Computed values

When an O atom (bonded to 1 In, 1 Ga and 2 Zn; 2.96 Å from the defect) at an O vacancy holding one H (charge -1; as H on metal; the missing O was bonded to 2 Ga and 1 Zn; nearest metals Ga at 1.6 Å, Zn at 1.7 Å, Ga at 2.1 Å, Ga at 3.1 Å and Zn at 3.5 Å) in a-InGaZnO₄ model prepared by cooling at 3 K/ps is calculated with HSE06 on r2SCAN geometries (remark: such values missed their lab check; a learned potential made the glass; it may ionize in a larger cell; metals trap two of the electrons, and in HSE06 such forms are almost never as stable as charge +1; the sign means little, as η is near 1), the ¹⁷O quadrupolar coupling constant C_Q is 2.16 MHz.

When an O atom (bonded to 4 Zn at 1.94 to 2.01 Å) in non-crystalline In-Zn oxide of metal composition In:Zn = 1:3 (melt-quench model no. 3, without defects) is calculated with LAK on r2SCAN geometries (remark: such values missed their lab check; a learned potential made the glass), the ¹⁷O quadrupolar coupling constant C_Q is 1.73 MHz.

We ran DFT-r2SCAN on an O atom (bonded to 1 In and 3 Ga; 3.27 Å from the defect) at an O vacancy (charge +2; the missing O was bonded to 1 In and 2 Ga; nearest metals In at 1.8 Å, Ga at 1.9 Å, Ga at 2.2 Å, Ga at 3.5 Å and Zn at 3.7 Å) in amorphous phase of In-Ga-Zn-O with 1:2:1 cation stoichiometry (remark: such values missed their lab check; a learned potential made the glass; includes a lasting rearrangement of the glass; the sign means little, as η is near 1) and found that its ¹⁷O quadrupolar coupling constant C_Q is 2.65 MHz and its electric-field-gradient (EFG) asymmetry η is 0.99.

When an O atom (bonded to 1 In, 1 Ga and 2 Zn; 3.32 Å from the defect) at interstitial H (charge -1; as a hydroxyl; nearest metals Ga at 2.5 Å, Zn at 2.7 Å, In at 2.8 Å, Ga at 3.4 Å and Zn at 3.6 Å) in amorphous In-Ga-Zn oxide (In:Ga:Zn = 1:1:4) is calculated with DFT-r2SCAN (remark: such values missed their lab check; a learned potential made the glass; metals trap two of the electrons, and in HSE06 such forms are almost never as stable as charge +1; includes a lasting rearrangement of the glass), the ¹⁷O quadrupolar coupling constant C_Q is -2.18 MHz and the electric-field-gradient (EFG) asymmetry η is 0.44.